Within HISS, V_O defect in the interface region of a-Al2O3 on a-InGaZnO4 (site with 1 Ga, 2 In and 1 Zn neighbors in amorphous InGaZnO4, 2.5 Å away from interface 2, electron chemical potential at the a-InGaZnO4 VBM, with respect to O2 molecules) (remark: one site in one model; a nearby site is lower; a lower state of another sort isn't counted; a lower structure may be missing; not checked against measurements) is found to have an E_f (q = +2) of -1.95 eV.